Simulation summary

With DLPNO-CCSD(T)/CBS//B3LYP-D4 plus ωB97M-V/SMD solvation with no outer waters, we obtain for the solution-phase reaction C4H6O5 + [MoO4]²⁻ → H2O + [MoO2(C4H3O5)(OH)]²⁻ (solvent: water) (ligand, in any protonation state: L-malate) (remark: not checked against measurements, and ωB97M-V/SMD's mean absolute error on binding constants is 8.1 log units) a log K at 25 °C of 11.0.
With DLPNO-CCSD(T)/CBS//B3LYP-D4 plus ωB97M-V/SMD solvation with no outer waters, we obtain for the binding of neutral C2H4O3 to [Ti(OH)4(H2O)2] in water yielding [Ti(C2H3O3)(OH)3(H2O)] and 2 H2O (ligand, in any protonation state: glycolate) (remark: not checked against measurements, and ωB97M-V/SMD's mean absolute error on binding constants is 8.1 log units) a log K at 25 °C of 8.8.
Calculations on the binding of neutral C4H6O6 to [B(OH)3] in water yielding [B(C4H4O6)(OH)] and 2 H2O (ligand, in any protonation state: L-tartrate) with LC-ωPBE-D3(BJ)/SMD//B3LYP-D4 with no outer waters (remark: not checked against measurements, and ωB97M-V/SMD's mean absolute error on binding constants is 8.1 log units) yield a log K at 25 °C of -2.4.
With ωB97M-V/SMD//B3LYP-D4 with 12 explicit outer waters plus a DLPNO-CCSD(T) correction found without them, we obtain for the binding of neutral C3H7NO2 to [Ti(OH)4(H2O)2] in water yielding [Ti(C3H6NO2)(OH)3(H2O)] and 2 H2O (ligand, in any protonation state: β-alaninate) (remark: not checked against measurements, and ωB97M-V/SMD's mean absolute error on binding constants is 1.8 log units) a log K at 25 °C of 5.9.
Calculations on the aqueous-phase ligand exchange between [TaO(OH)3(H2O)2] and C6H6O yielding [Ta(C6H5O)(OH)4(H2O)] + H2O (ligand, in any protonation state: phenolate) with DLPNO-CCSD(T)/CBS//B3LYP-D4 plus ωB97M-V/SMD solvation with no outer waters (remark: not checked against measurements, and ωB97M-V/SMD's mean absolute error on binding constants is 8.1 log units) yield a log K at 25 °C of -1.8.
Calculations on the solution-phase reaction HF + [WO2F2(OH)2]²⁻ → H2O + [WO2F3(OH)]²⁻ (solvent: water) with ωB97M-V/SMD//B3LYP-D4 with no outer waters (remark: not checked against measurements, and ωB97M-V/SMD's mean absolute error on binding constants is 8.1 log units) yield a log K at 25 °C of 9.0 and a standard molar Gibbs energy of reaction at 25 °C of -51.6 kJ/mol.
Calculations on the addition of neutral C2H5NO2 to [Ge(OH)4] yielding [Ge(C2H4NO2)(OH)3(H2O)] in aqueous medium (ligand, in any protonation state: glycinate) with ωB97M-V/SMD//B3LYP-D4 with 12 explicit outer waters plus a DLPNO-CCSD(T) correction found without them (remark: not checked against measurements, and ωB97M-V/SMD's mean absolute error on binding constants is 1.8 log units) yield a log K at 25 °C of -2.2.
With LC-ωPBE-D3(BJ)/SMD//B3LYP-D4 with no outer waters, we obtain for the aqueous equilibrium [MoO3(C2O4)]²⁻ + C2H2O4 ⇌ [MoO2(C2O4)2]²⁻ + H2O (ligand, in any protonation state: oxalate) (remark: not checked against measurements, and ωB97M-V/SMD's mean absolute error on binding constants is 8.1 log units) a log K at 25 °C of 9.9.
Calculations on the aqueous equilibrium [NbF5(OH)]⁻ + HF ⇌ [NbF6(H2O)]⁻ with PBE0-D3(BJ)/SMD//B3LYP-D4 with 12 explicit outer waters (remark: not checked against measurements, and ωB97M-V/SMD's mean absolute error on binding constants is 1.8 log units) yield a log K at 25 °C of -2.1.
With ωB97M-V/SMD//B3LYP-D4 with no outer waters, we obtain for [TiO(OH)4]²⁻(aq) + C2H2O4(aq) ⇌ [TiO(C2O4)(OH)2]²⁻(aq) + 2 H2O (ligand, in any protonation state: oxalate) (remark: not checked against measurements, and ωB97M-V/SMD's mean absolute error on binding constants is 8.1 log units) a log K at 25 °C of 27.4 and a standard molar Gibbs energy of reaction at 25 °C of -156.7 kJ/mol.
With ωB97M-V/SMD//B3LYP-D4 with no outer waters, we obtain for the aqueous equilibrium [GeF3(OH)3]²⁻ + HF ⇌ [GeF4(OH)2]²⁻ + H2O (remark: not checked against measurements, and ωB97M-V/SMD's mean absolute error on binding constants is 8.1 log units) a log K at 25 °C of 9.7 and a standard molar Gibbs energy of reaction at 25 °C of -55.6 kJ/mol.
With PBE0-D3(BJ)/SMD//B3LYP-D4 with no outer waters, we obtain for the solution-phase reaction HF + [TiF5(OH)]²⁻ → H2O + [TiF6]²⁻ (solvent: water) (remark: not checked against measurements, and ωB97M-V/SMD's mean absolute error on binding constants is 8.1 log units) a log K at 25 °C of 11.0.
With r2SCAN-D4/SMD//B3LYP-D4 with 12 explicit outer waters, we obtain for the reaction [SbCl2(OH)(H2O)] + Cl⁻ + H⁺ ⇌ [SbCl3(H2O)] + H2O in aqueous solution (remark: not checked against measurements, and ωB97M-V/SMD's mean absolute error on binding constants is 1.8 log units) a log K at 25 °C of -4.4.
With r2SCAN-D4/SMD//B3LYP-D4 with no outer waters, we obtain for the binding of neutral C3H4O4 to [TaO(OH)3(H2O)2] in water yielding [Ta(C3H2O4)(OH)3(H2O)] and 2 H2O (ligand, in any protonation state: malonate) (remark: not checked against measurements, and ωB97M-V/SMD's mean absolute error on binding constants is 8.1 log units) a log K at 25 °C of 9.1.
With LC-ωPBE-D3(BJ)/SMD//B3LYP-D4 with no outer waters, we obtain for the aqueous equilibrium [VO(O2)2(H2O)]⁻ + H2O2 ⇌ [VO(H2O2)(O2)2]⁻ + H2O (ligand, in any protonation state: peroxide) (remark: not checked against measurements, and ωB97M-V/SMD's mean absolute error on binding constants is 8.1 log units) a log K at 25 °C of -4.3.
With ωB97M-V/SMD//B3LYP-D4 with 12 explicit outer waters plus a DLPNO-CCSD(T) correction found without them, we obtain for the aqueous equilibrium [Zr(O2)(OH)2(H2O)2] + H2O2 ⇌ [Zr(O2)2(H2O)4] (ligand, in any protonation state: peroxide) (remark: not checked against measurements, and ωB97M-V/SMD's mean absolute error on binding constants is 1.8 log units) a log K at 25 °C of 14.1.